Calculated properties

non-crystalline In–Ga–Zn oxide with [In]:[Ga]:[Zn] = 1:4:1, O atom (bonded to 2 In and 1 Ga; 3.80 Å from the defect) at interstitial H (charge +1; as a hydroxyl; nearest metals Ga at 2.3 Å, Ga at 2.6 Å, In at 2.7 Å, Zn at 3.0 Å and Ga at 3.2 Å) / LAK on r2SCAN geometries (remark: such values missed their lab check; a learned potential made the glass) / quadrupole coupling C_Q of ¹⁷O 5.25 MHz
amorphous InZnO_x (In/Zn = 2/1), O atom (bonded to 3 In and 1 Zn; 3.44 Å from the defect) at interstitial H (charge -1; as H on metal; nearest metals In at 1.9 Å, In at 2.0 Å, In at 2.2 Å, In at 3.0 Å and Zn at 3.3 Å) / r2SCAN (remark: such values missed their lab check; a learned potential made the glass; usually not the lowest form at this charge; includes a lasting rearrangement of the glass) / quadrupole coupling C_Q of ¹⁷O 2.84 MHz / field-gradient asymmetry η 0.38
galena (PbS) (Fm-3m), interstitial K / r2SCAN+rVV10 / Bader charge of the K atom (defect charge +1) 0.69 e
sixth transition state in the aqueous cleavage of the Si-N bond of Si(NH2)F2-NHSiH3 (a cluster model of silicon nitride) by HF with H3PO4, 3 further explicit waters, etchant at 1 mol/L, its parts already together, associative path; at this point: Si-N breaks and H transfer / ωB97M-V/SMD//B3LYP-D4 / Si-N Wiberg bond order (bond to the leaving group) 0.05 / intrinsic atomic orbital charge on the central Si 2.00 e / intrinsic atomic orbital charge on the leaving N -1.02 e
gaseous Mo(C2Me2)(CO)5, name: (2-butyne)pentacarbonylmolybdenum / binary-encounter-Bethe (BEB) theory on G0W0 levels//ωB97X-D3(BJ) (remark: not checked against measurements) / total electron-impact ionization cross section at 50 eV 29.3 Å² / total electron-impact ionization cross section at 70 eV 31.6 Å² / total electron-impact ionization cross section at 100 eV 31.4 Å² / total electron-impact ionization cross section at 200 eV 25.8 Å² / total electron-impact ionization cross section at 500 eV 15.6 Å² / total electron-impact ionization cross section at 1000 eV 9.55 Å²
β-gallium(III) oxide, Ta_Ga defect, charge +1, spin 1/2, on the Ga site with 6 O at a mean 2.00 Å, about Cs symmetry, nucleus: Ga with 6 O at 1.91 to 2.08 Å, 3.14 Å from the atom with the most spin, mean of 2 alike / HSE06 (remark: sensitive to the k-mesh; the isotropic part lacks core polarization) / isotropic ⁶⁹Ga hyperfine coupling a 316 MHz / axial ⁶⁹Ga hyperfine coupling b (A∥ = a + 2b) 2.85 MHz
amorphous InGaO_x (In/Ga = 3/1), O atom (bonded to 4 In; 3.51 Å from the defect) at interstitial H (charge +1; as a hydroxyl; nearest metals In at 2.5 Å, In at 2.7 Å, In at 2.9 Å, In at 3.0 Å and In at 3.1 Å) / HSE06 on r2SCAN geometries (remark: such values missed their lab check; a learned potential made the glass) / quadrupole coupling C_Q of ¹⁷O 1.95 MHz
gas-phase dissociative ionization e⁻ + AsCl2(OtBu) → AsCl2⁺ + OtBu + 2 e⁻ / CCSD(T)//ωB97X-D3(BJ) (remark: not checked against measurements) / thermochemical threshold energy at 0 K 11.86 eV
amorphous GaZnO_x (Ga/Zn = 1/2), O atom (bonded to 1 Ga and 3 Zn; 3.29 Å from the defect) at an O vacancy holding one H (charge -1; as H on metal; the missing O was bonded to 2 Ga and 1 Zn; nearest metals Zn at 1.8 Å, Ga at 1.9 Å, Ga at 2.1 Å, Zn at 2.7 Å and Ga at 3.4 Å) / r2SCAN (remark: such values missed their lab check; a learned potential made the glass; metals trap two of the electrons, and in HSE06 such forms are almost never as stable as charge +1) / quadrupole coupling C_Q of ¹⁷O -2.93 MHz / field-gradient asymmetry η 0.68
low-density amorphous InGaZnO4 (5.24 g/cm³), O atom (neighbours Ga at 1.82 Å (which has 4 O), In at 2.10 Å (4 O), In at 2.12 Å (5 O); 3.36 Å from the defect) at an O vacancy with one H 3.8 Å away (charge 0; as H on metal; the missing O was bonded to 1 In and 2 Zn; the metals nearest to the vacant site are Zn at 1.8 Å, In at 1.9 Å, Zn at 2.1 Å, Zn at 2.5 Å and Zn at 3.2 Å) / LAK on r2SCAN geometries (remark: not checked against measurements; a learned potential made the glass; this form is never the stable one in HSE06) / isotropic ¹⁷O hyperfine coupling -57.2 MHz / principal ¹⁷O hyperfine value (smallest in size) -46.8 MHz / principal ¹⁷O hyperfine value (middle in size) -47.0 MHz / principal ¹⁷O hyperfine value (largest in size) -77.7 MHz
MoSSe/MoSSe bilayer whose lower layer has its S side up and upper layer its S side down (Se-Mo-S then S-Mo-Se from the bottom), sliding from AbA BcB to AbA CaC, biaxial strain ε = +4%, site order: bottom to top, uppercase = anion / LDA (remark: not checked against measurements; rough, as the gap is nearly or fully closed) / change in the electrostatic potential step (vacuum above minus below) 226.2 mV / switchable 2D polarization (half the magnitude of the change in the vertical dipole per area) 1.001 pC/m / sliding barrier 23.54 meV per unit cell / sliding barrier per area 2.483 meV/Å² / peak interlayer shear stress 664 MPa
Si dangling bond back-bonded to one Ge, one O and one Si near the interface of HfO2/SiO2 on Si0.75Ge0.25(001) pseudomorphically strained to Si, 0.6 Å into the Si0.75Ge0.25 from interface 1, the upper (001) face of Si0.75Ge0.25 against SiO2, total charge 0, reaction: Si• + H2O → Si-OH + H / r2SCAN (remark: one path at one site in one model; the released atom ends up bonded, not free; an end point may not be fully relaxed; the products have a lower arrangement; not checked against measurements) / reverse barrier 0.62 eV
bare Ge(100), with buckled dimers (p(2×2)), gain peak (mostly the antisymmetric N-C stretch of CH3 bonded to N; the lower in wavenumber of 2 such) in the infrared difference spectrum (after less before, reacting groups only, field normal to the surface, 20 cm-1 line width) of the step Hf(NMe2)4 → Hf(NMe2)3* + NMe2*, 1.3 nm² cell / r2SCAN+rVV10 (remark: the product may have lower forms) / harmonic wavenumber 1043 cm-1
cubic calcium fluoride (Fm-3m), H_i defect, spin state with total moment 1 μB for defect charge 0 and 0 μB for defect charge -1 / DD-r2SCAN (remark: one charge is never the lowest (negative U); such values missed their lab check) / vertical emission energy if radiative (electron capture at charge 0) 2.45 eV / vertical photoionization energy (electron release from charge -1) 6.91 eV / vertical emission energy if radiative (hole capture at charge -1) 5.85 eV / vertical photoionization energy (hole release from charge 0) 10.31 eV
bare Al(111), C atom (in C2H6Ga; bonded to 3 H and Ga; one of 2 alike) of the adsorbed product of the step GaMe3 → GaMe2* + Me*, coverage 0.91 per nm² / r2SCAN+rVV10 (remark: the product may have lower forms) / bond length C-H 1.09 Å / bond length C-Ga 1.99 Å / height above the adsorbate-free surface's top heavy atom 3.3 Å
rhombohedral YOF (R-3m), interstitial Cr / r2SCAN with HSE06 band edges (remark: a lower state may be missing; a further charge may be stable; the carriers may be the host's own; a charge may not be stable) / lowest stable charge -2 e